First-principles data

DFT (r2SCAN) predicts that Nd3B2N4 (Immm) has a real part of the dielectric function at 633 nm of 6.1 and an ε_2 at 633 nm of 3.0.
DFT (r2SCAN) predicts that Fe5ZnGa2 (I4/mmm) has a real part of the dielectric function at 633 nm of -5.0 and an ε_2 at 633 nm of 20.
DFT (r2SCAN) predicts that Y2Au4AlSi3 (P-4m2) has a real part of the dielectric function at 633 nm of 7.0 and an ε_2 at 633 nm of 21.
DFT (r2SCAN) gives GdTaSi (P4/nmm) a real part of the dielectric function at 633 nm of 9.2 and an ε_2 at 633 nm of 19.
DFT (r2SCAN) predicts that Ni2CuSn (Pmmn) has a real part of the dielectric function at 633 nm of -3.3 and an ε_2 at 633 nm of 13.
DFT (r2SCAN) predicts that Rh5PtGa6 (Immm) has a real part of the dielectric function at 633 nm of 1.8 and an ε_2 at 633 nm of 12.
DFT (r2SCAN) gives V2Mo3 (R-3m) a real part of the dielectric function at 633 nm of -1.9 and an ε_2 at 633 nm of 30.
DFT (r2SCAN) predicts that SrPt2ZnSi2 (P-3m1) has a real part of the dielectric function at 633 nm of -3.2 and an ε_2 at 633 nm of 10.
DFT (r2SCAN) gives Nb2Ni3Ir3 (Pmmm) a real part of the dielectric function at 633 nm of 9.5 and an ε_2 at 633 nm of 47.
DFT (r2SCAN) predicts that La2ON (P-3m1) has a real part of the dielectric function at 633 nm of 4.3 and an ε_2 at 633 nm of 5.0.
DFT (r2SCAN) predicts that MgNiPdIn (F-43m) has a real part of the dielectric function at 633 nm of -2.4 and an ε_2 at 633 nm of 12.
DFT (r2SCAN) predicts that MgCuZn (Imma) has a real part of the dielectric function at 633 nm of -18 and an ε_2 at 633 nm of 18.